Computed values

1. C5HfTi4 (I4/mmm), (110) surface, 6.6 Å thick film: optB88-vdW (remark: doubtful: it includes the strain energy of another functional's geometry) E_surf 1.92 J m⁻²
2. Pd3Se2Tl2 (R-3m): LDA average DOS within approximately ±0.4 eV of the Fermi level 0.540 states/eV per atom
3. Cr3GaN (R-3m), Hg substituting for Ga, 1 in 7: r²SCAN+SOC substitutional energy 1.23 eV
4. AcBLi2S4 (I-42m): PET-MAD-S 1.6 (machine-learned potential) E_f -1.54 eV atom⁻¹
5. GeWZr (Pnma), neutral He at an interstitial site, 24-atom supercell, referenced to the pure elements: MS1 (remark: doubtful: it includes the strain energy of another functional's geometry) E_form 4.23 eV
6. AlGaTi10 (C2/m): LDA average DOS within approximately ±0.4 eV of the Fermi level 1.323 states/eV per atom
7. K3S4W (I-43m), (001) surface, 19.0 Å thick film: r2SCAN work function Φ 3.15 eV
8. Sc2AgGa2 (P4/mbm), (100) surface, 10.1 Å film: HSE06 average DOS within approximately ±0.2 eV of the Fermi level 0.611 states/eV per atom
9. AsIn2P (Cm), (010) surface, 6.3 Å thick film: r²SCAN+D3(BJ)-ATM calculated minimum direct band gap 1.126 eV
10. Nb2AlC MAX phase (P63/mmc), Mg substituting for Al, 12.5% Mg: r²SCAN+D3(BJ)-ATM+SOC average DOS within approximately ±0.4 eV of the Fermi level 0.350 states/eV per atom
11. Mg3Au2Zn4 (C2/m), (010) surface, 8.5 Å film: PBEsol E_surf 1.07 J m⁻²
12. CaCu6Y2 (P6/mmm): r2SCAN E_f -0.18 eV atom⁻¹
13. Y2C, (11-20) film, about 7 Å thick: LDA work function Φ 2.95 eV
14. Ba4Pd3 (I-43d), neutral Pd vacancy, 28-atom supercell, Ba-rich conditions: PET-OMat-S (machine-learned potential) E_form -0.23 eV
15. La2MgN2 (I4/mmm), Fe replacing Mg, 1 out of 5: PBEsol substitutional energy 0.39 eV
16. S2Sc3Se (Immm): PBEsol incompressibility 102 GPa